{"formula": "TaSeS", "sg": "P6̄m2", "xc": "DFT-PBE", "remark": "doubtful", "electronic density of states near the Fermi level (within about 0.4 eV) [states/eV per atom]": 0.628}
{"formula": "ordered Ge₀.₅SiSn₀.₅C", "sg": "P3m1", "xc": "rev-vdW-DF2", "electronic density of states near the Fermi level (within about 0.4 eV) [states/eV per atom]": 0.252}
{"formula": "Mg₇V", "sg": "I4/mmm", "case": "(110) biaxial strain, ε = +2.4%", "xc": "LAK", "electronic density of states near the Fermi level (within about 0.4 eV) [states/eV per atom]": 0.448, "largest on-site spin moment [Bohr magnetons]": 2.800}
{"formula": "Ni", "sg": "I4/mmm", "xc": "DFT-PBEsol", "remark": "doubtful", "electronic density of states near the Fermi level (within about 0.4 eV) [states/eV per atom]": 2.127}
{"formula": "Ru₇Rh₂Pt₅", "sg": "P3m1", "case": "(101̄0) biaxial strain, ε = +1.6%", "xc": "DFT-PBEsol", "electronic density of states near the Fermi level (within about 0.4 eV) [states/eV per atom]": 1.197, "strain energy per atom [meV atom⁻¹]": 11.52, "average in-plane stress (tensile positive) [GPa]": 8.110}
{"formula": "TiRuCo₂Si₈", "sg": "P2/m", "case": "at 4 GPa", "xc": "SCAN", "electronic density of states near the Fermi level (within about 0.4 eV) [states/eV per atom]": 0.318}
{"formula": "Ti2C", "sg": "Fd-3m", "case": "-1.6% biaxial strain in the (110) plane", "xc": "DFT (LDA)", "electronic density of states near the Fermi level (within about 0.4 eV) [states/eV per atom]": 0.536}
{"formula": "MnFePt", "sg": "I4mm", "xc": "DFT-r2SCAN", "electronic density of states near the Fermi level (within about 0.4 eV) [states/eV per atom]": 0.608, "largest on-site spin moment [Bohr magnetons]": 3.671}